Crystal, Symmetry, Functional, Result
K2Pt(CO3)2, No. 12, DFT-r2SCAN, "electrons per atom (filled shells, O 2p) 4.7; band centre from the valence band top (filled shells, O 2p) -4.54 eV"
α′H-Ca2SiO4, No. 62, DFT-r2SCAN, electron effective mass 0.46 m_e